Simulation summary

crystal, symmetry, case, theory, remark, Sharvin conductance per unit width with EF shifted by -0.2 eV [G₀/nm], Sharvin conductance per unit width with EF shifted by -0.1 eV [G₀/nm], Sharvin conductance per unit width with EF shifted by +0.1 eV [G₀/nm], Sharvin conductance per unit width with EF shifted by +0.2 eV [G₀/nm]
trigonal Pt2Al3, P-3m1, "freestanding 1.9 nm thick membrane with (10-10) surface orientation, made, 16 atomic layers, Al-terminated on both sides, T = 300 K, transport along [1-210]", PBEsol + non-self-consistent spin-orbit coupling on rescaled r2SCAN geometries, not checked against measurements, 10.8, 10.1, 8.77, 8.57